Compound	Symmetry	Functional	Result
Y2AuIn	P4/mmm	DFT-r2SCAN	bulk modulus 74 GPa
Ba2MgNbO6	Fm-3m	DFT-r2SCAN	mean Bader basin volume (Ba) 21.6 Å³; mean Bader basin volume (Mg) 4.7 Å³; mean Bader basin volume (Nb) 8.7 Å³; mean Bader basin volume (O) 13.5 Å³
Al6Ir	Cmcm	DFT-r2SCAN	density 5.39 g/cm³
FeSnTi	Pnma	DFT-r2SCAN	mean spins with what they induce (Fe) 2.05 μB
Pd2Au2Zn5	P-1	DFT-r2SCAN	states at Fermi level with spin-orbit coupling 0.26 per eV per atom
Ni5Sc4Y	P4/mmm	DFT-r2SCAN	resistivity times mean free path along worst axis 25.8 ×10⁻¹⁶ Ω m²
C18H16O5S	P-1	DFT-HSE06	calculated band gap 3.28 eV
CuIrS4	P21/c	DFT-r2SCAN	reflectance (450 nm) 32 %; reflectance (550 nm) 34 %; reflectance (633 nm) 41 %; reflectance (650 nm) 43 %
C8H10Br2N6Zn	P-1	r2SCAN+rVV10	mean Bader basin volume (Zn) 12.1 Å³; mean Bader basin volume (C) 8.8 Å³; mean Bader basin volume (N) 15.3 Å³; mean Bader basin volume (H) 5.2 Å³; mean Bader basin volume (Br) 41.3 Å³
CuO12P4Zn	C2/c	r2SCAN+U	mean Bader charge (Cu) 1.40 e; mean Bader charge (Zn) 1.51 e; mean Bader charge (P) 3.89 e; mean Bader charge (O) -1.54 e
AsBi2S2	C2/m	r2SCAN+rVV10	elastic constant (C44) 39.3 GPa; elastic constant (C55) 19.3 GPa; elastic constant (C66) 13.3 GPa; elastic constant (C15) -1.8 GPa; elastic constant (C25) 3.2 GPa; elastic constant (C35) 0.1 GPa
C20H28CuNa2O26	C2/m	r2SCAN+rVV10	mean Bader basin volume (Na) 8.5 Å³; mean Bader basin volume (Cu) 9.1 Å³; mean Bader basin volume (H) 2.2 Å³; mean Bader basin volume (C) 7.5 Å³; mean Bader basin volume (O) 17.5 Å³
AlBa2CrTe5	Cmc21	r2SCAN+rVV10	mean electron effective mass 0.87 m_e
Rb6AuI3Br2	C2/m	r2SCAN+rVV10	energy above hull 25 meV/atom; cohesive energy 2.88 eV/atom; density 3.91 g/cm³; formation energy with spin-orbit coupling -1.516 eV/atom
Ga4La3Mg7	C2/m	DFT-r2SCAN	plasma frequency 2.44 eV; rms Fermi velocity 3.68 ×10⁵ m/s; resistivity times mean free path 33.1 ×10⁻¹⁶ Ω m²; lowest plasma frequency 2.02 eV; highest plasma frequency 2.94 eV; resistivity times mean free path along best axis 24.0 ×10⁻¹⁶ Ω m²
MnRhRuZn	F-43m	DFT-r2SCAN	calculated band gap 0.00 eV
Ag2Cl6MgSr	R3	r2SCAN+rVV10 shifted to the HSE06 gap	onset of direct absorption at 1 per μm 5.10 eV; calculated onset above band gap 0.89 eV; onset of direct absorption at 10 per μm 5.81 eV; direct absorption at 589 nm 0.00 per μm; efficiency of an ideal solar cell 0.5 μm thick by direct absorption 0.0 %
CoLa6Mg2N	I4/m	DFT-r2SCAN	quadrupole coupling size (Co) 57.1 MHz; highest NQR line (Co) 12.2 MHz; field gradient Vzz (N) 1.70 ×10²¹ V/m²; field gradient's asymmetry (N) 0.00; quadrupole coupling size (N) 0.842 MHz; highest NQR line (N) 0.631 MHz
AgBr4LiMg	Imma	r2SCAN+rVV10	electron mass (along a) 0.29 m_e; electron mass (along c) 0.29 m_e; electron mass (along b) 0.30 m_e
PtSc2Sn2	C2/m	DFT-r2SCAN	electrons per atom (filled shells, Sc 3d) 1.8; band centre from the Fermi level (filled shells, Sc 3d) -1.98 eV; electrons per atom (filled shells, Pt 5d) 9.0; band centre from the Fermi level (filled shells, Pt 5d) -4.02 eV; electrons per atom (filled shells, Sn 5s) 1.4; band centre from the Fermi level (filled shells, Sn 5s) -8.04 eV
K2MnP2S6	P21/c	r2SCAN+rVV10	elastic constant (C46) 1.6 GPa
sodium (Na)	Im-3m	DFT-r2SCAN	permittivity at 633 nm (ε1) -8.6; permittivity at 633 nm (ε2) 0.50
OsPTi	P-62m	DFT-r2SCAN	mean Bader basin volume (Ti) 9.4 Å³; mean Bader basin volume (Os) 17.3 Å³; mean Bader basin volume (P) 14.9 Å³
AcCeLi2Se4	P2/m	r2SCAN+rVV10	field gradient Vzz (Ac) 8.08 ×10²¹ V/m²; field gradient's asymmetry (Ac) 0.43